ZnMn2As2 (P-3m1) by vdW-DF-cx (remark: in its own antiferromagnetic order) → net moment 0.0 μB per atom
CrSi (P2_13) by r²SCAN → net moment 0.3 μB per atom
barium hexaferrite (Fe12BaO19) by HSE → net moment 0.6 μB per atom [observed: saturation moment per atom 0.625 μB (M-type hexaferrite, low temperature)]
CrSc3O6 (R-3) by optB86b-vdW → net moment 0.3 μB per atom